First-principles data

[MACE-MPA-0 (machine-learned potential)] VNb2TaC4 (R3m): lowest Γ-point phonon frequency excluding acoustic modes (imaginary reported as negative) = 99.05 cm^-1